Simulation summary

Task: estimate the PET-OMat-S (machine-learned potential) result for ZrNb4CrN6 [P3m1] (remark: without LO-TO splitting).
Answer: top optical phonon 560 cm-1

Task: estimate the GFN1-xTB (tight binding) result for GaB3N2P2 [P-6m2] (remark: without LO-TO splitting).
Answer: top optical phonon 930 cm-1

Q: What does PW91 give for L12 Pt3Sn [Pm-3m] (-2.25% biaxial strain in the (110) plane) (remark: without LO-TO splitting)?
A: The top optical phonon is 174 cm-1.

Q: What does PET-OMat-S (machine-learned potential) give for cubic double perovskite Sr2GaTaO6 (+3% equibiaxial strain in (110), other strain components zero) (remark: without LO-TO splitting)?
A: The top optical phonon is 769 cm-1.

Task: estimate the rigid-ion Morse (force field) result for GeSi3O8 [Immm] (8 GPa) (remark: without LO-TO splitting).
Answer: top optical phonon 1069 cm-1

Task: estimate the GGA-PBEsol result for rock-salt ScS [Fm-3m] (-1% biaxial strain in the (001) plane) (remark: without LO-TO splitting).
Answer: top optical phonon 346 cm-1

Task: estimate the GGA-PBEsol result for MgCdTe2 [P-4m2] (remark: doubtful: the differences between the cells may be largely numerical noise or rounding; without LO-TO splitting).
Answer: top optical phonon 266 cm-1

Q: What does GGA-PBEsol give for CaCl2 [Pnnm] (keeping the CaBr2 lattice) (remark: without LO-TO splitting)?
A: The top optical phonon is 209 cm-1.